Simulation summary

Task: estimate the DFT-PBE result for Cu$_{Co}$ in calcite-type cobaltous carbonate (1 out of 8).
Answer: substitution energy 0.55 eV

Task: estimate the DFT (LDA) result for cubic H$_{6}$Na$_{2}$Pt(110) (space group #225) (film 10.2 angstroms in thickness).
Answer: electron affinity 2.90 eV

Q: What does DFT-HSE06 give for rhombohedral ordered In$_{0.5}$Ga$_{0.5}$P$_{0.5}$As$_{0.5}$(11$\bar{2}$0) (space group #160) (film 8.3 angstroms in thickness)?
A: The electron affinity is 3.62 eV.

Q: What does DFT-PBE give for rhombohedral AlGaO$_{3}$(11$\bar{2}$0) (space group #148) (film 9.9 angstroms in thickness)?
A: The electron affinity is 4.87 eV.

Task: estimate the DFT-PBE result for neutral Ta$_{Hf}$ in rhombohedral C$_{2}$HfTa (space group #166) (28 atoms/cell).
Answer: N(E) within ~0.4 eV of E$_{F}$ 0.278 states/eV per atom

Task: estimate the vdW-DF result for O substituting for N (site 4 of 5) in YSc3InN5 (space group R3m) (1 in 15) (remark: doubtful: it includes the strain energy of another functional's geometry).
Answer: substitution energy -2.75 eV

Task: estimate the rVV10 result for a S-on-Br substitution (SBr) (site 1 of 2) in orthorhombic Ru₂Cl₃Br₃ (space group #38) (dopant: S, 8.33%).
Answer: lattice parameter along the a axis 5.814 Å, b-axis length 10.76 Å, c-axis lattice parameter 6.240 Å, ⟨d⟩ from the doped site to its 2 NNs 2.227 Å and relative variation of the volume per atom -0.907 %

Q: What does revPBE give for the (100) surface of Mn2Fe3 (space group C2/m) (6.9 Å film) (remark: doubtful)?
A: The electron work function is 4.20 eV.

Task: estimate the DFT (LDA) result for neutral Vac$_{Zn}$ (site 4 of 6) in trigonal ordered ZnS$_{0.5}$Se$_{0.5}$ (space group #156) (48 atoms/cell).
Answer: calculated largest spacing between adjacent energy levels near the Fermi level 1.326 eV and calculated energy gap between occupied and unoccupied states 0.000 eV

Q: What does mBJ give for C$_{N}$ (site 4 of 4) in rhombohedral GeN$_{4}$Si$_{2}$ (space group #160) (1 out of 16)?
A: The cell spin magnetic moment is 1 Bohr magnetons and the maximum site-projected spin moment is 0.389 Bohr magnetons.

Task: estimate the DFT-PBEsol result for rhombohedral ordered PbS$_{0.6}$Te$_{0.4}$ (space group #166).
Answer: lattice parameter along the a axis 4.321 Å, c-axis lattice parameter 52.85 Å, crystallographic density D$_{x}$ 8.088 g cm⁻³, mean nearest-neighbour (NN) spacing 3.032 Å and shortest nearest-neighbor distance 2.962 Å

Q: What does DFT-PBEsol give for rhombohedral sodium metatantalate (space group #161)?
A: The maximum zone-centre vibrational frequency of the computational cell is 941.6 1/cm.